Computed values

Q: What does DLPNO-CCSD(T)/CBS//B3LYP-D4 plus ωB97M-V/SMD solvation give for the aqueous cleavage of the Si-Si bond of Si(SiH3)2(OH)-SiH3 (a cluster model of silicon) by HF (1 further explicit water, etchant at 1 mol/L, associative path) (remark: this method missed its lab check; no saddle was found, so a constrained structure stands in for it)?
A: The G_rel(TS2) for Si-Si scission and H transfer (T = 25 °C, isolated reactants = 0) is 151.1 kJ mol⁻¹.

Task: estimate the PBE0-D3(BJ)/SMD//B3LYP-D4 result for Si–N bond rupture upon NH3 attack on the silicon nitride model compound Si(OH)3-N(SiH3)2 in aqueous media (3 additional explicit water molecules, 1 M etchant, associative mechanism) (remark: this method missed its lab check; in ωB97M-V/SMD it lies below a neighboring minimum, so is no barrier from that side).
Answer: relative free energy of TS2 at 25 °C (Si-N cleavage, separated reactants taken as zero) 88.6 kJ mol⁻¹

Q: What does LC-ωPBE-D3(BJ)/SMD//B3LYP-D4 give for the rupture of the Si–Br bond of the post-halogen-etch silicon model cluster SiH2(SiH3)–Br by HF(aq) (3 additional explicit water molecules, 1 M etchant, associative mechanism) (remark: this method missed its lab check; no saddle was found, so a constrained structure stands in for it)?
A: The relative free energy of TS2 at 25 °C (Si-Br cleavage, separated reactants taken as zero) is 35.6 kJ mol⁻¹.

Q: What does PBE0-D3(BJ)/SMD//B3LYP-D4 give for the breaking of the silicon-silicon bond in SiH2(OH)-SiF3 (a molecular model of silicon) by liquid water (+3 explicit H2O, pure H2O, associative) (remark: this method missed its lab check; in ωB97M-V/SMD it lies below a neighboring minimum, so is no barrier from that side)?
A: The Gibbs energy ΔG of transition state 2 (transfer of hydrogen) relative to the infinitely separated reactants at 25 °C is 38.4 kJ mol⁻¹, the Gibbs energy of the third transition state relative to the separated reactants (Si-Si breaks, 25 °C) is 52.8 kJ/mol and the G_rel of the 4th TS (2 hydrogen transfers, 25 °C, zero at separated reactants) is 22.9 kJ mol⁻¹.

Q: What does ωB97M-V/C-PCM//B3LYP-D4 give for Si-O bond scission in Si(CH3)(OH)2-OSiH3 (low-k OSG cluster model) by aqueous HF in the presence of H3PO4 (associative route in 1 M pre-associated etchant with 3 extra explicit solvent waters) (remark: this method missed its lab check; in ωB97M-V/SMD it lies below a neighboring minimum, so is no barrier from that side)?
A: The Gibbs energy ΔG of transition state 2 (transfer of hydrogen) relative to the infinitely separated reactants at 25 °C is 56.2 kJ mol⁻¹ and the Gibbs free energy of TS3 (Si-O bond cleavage) relative to the separated reactants at 25 °C is 59.3 kJ mol⁻¹.

Q: What does PBE0-D3(BJ)/SMD//B3LYP-D4 give for OH⁻ attack on a Ga(OH)2(H2O)-AsH2 cluster representing GaAs with Ga–As bond rupture in aqueous medium (no further explicit waters, etchant at 1 mol/L, hydrolysis) (remark: this method missed its lab check; in ωB97M-V/SMD it lies below a neighboring minimum, so is no barrier from that side; includes the metal's uptake of water; the metal may hold too few waters; with so few waters the separated reactants lie too high, so the etchant seems too reactive)?
A: The Gibbs energy ΔG of transition state 2 (transfer of hydrogen) relative to the infinitely separated reactants at 25 °C is -26.7 kJ mol⁻¹.

Q: What does ωB97M-V/SMD//B3LYP-D4 give for the aqueous cleavage of the Si-O bond of Si(OH)3-OSO2OH (a cluster model of SiO2 in sulfuric acid) by H3PO4 (3 additional explicit water molecules, 1 M etchant, associative mechanism) (remark: this method missed its lab check; in ωB97M-V/SMD it lies below a neighboring minimum, so is no barrier from that side)?
A: The relative Gibbs energy of TS2 (Si-O cleavage and H transfer, 25 °C, separated reactants = 0) is 6.0 kJ mol⁻¹.

Task: estimate the LC-ωPBE-D3(BJ)/SMD//B3LYP-D4 result for the aqueous cleavage of the B-O bond of [B(OH)F2-OSiH3]⁻ (a cluster model of borosilicate glass) by H3PO4 (dissociative route in 1 M etchant with 3 extra explicit solvent waters) (remark: this method missed its lab check; no saddle was found, so a constrained structure stands in for it).
Answer: free energy of the second transition state (formation of the B–O bond) relative to the isolated reactants at 25 °C 66.0 kJ mol⁻¹